Calculated properties

Q: What does B3LYP-D4/C-PCM with no outer waters give for [HfF$_6$]²⁻ in aqueous solution (singlet state, octahedral geometry)?
A: The bond length from Hf to F is 2.032 Å.